Computed values

zincblende indium(III) phosphide (F-43m, #216), complex of selenium replacing phosphorus and beryllium replacing indium, charge 0, C3v symmetry, local vibrational mode: the highest of 4, 2-fold degenerate
functional: r2SCAN meta-GGA
KE(defect Be)/KE(mode): 0.82
maximum kinetic energy distribution (KED) fraction among the 3 phosphorus atoms 2.23 Å from the defect's beryllium: 0.06
mode KE fraction on one P at 2.23 Å from defect Be (2nd highest of 3 values): 0.06
fraction of the mode's kinetic energy on a P atom 2.23 Å from the defect's Be atom (3rd largest fraction among 3 such atoms): 0.06

wurtzite GaN (P63mc), As on N's site next to B on Ga's site, charge 0, Cs symmetry, local vibrational mode: the 4th highest of 5, in a phonon gap
functional: r2SCAN meta-GGA
modal KE fraction (N neighbour, 1.65 Å from defect B): 0.26
KE(defect B)/KE(mode): 0.24
mode kinetic energy fraction on N at 1.63 Å from the defect B atom (higher value of 2 such neighbors): 0.16
KE(N)/KE(mode) for N at 1.63 Å from defect B (lower ratio of 2 such atoms): 0.15
tilt of the defect B atom's oscillation direction away from the c-axis: 23 degrees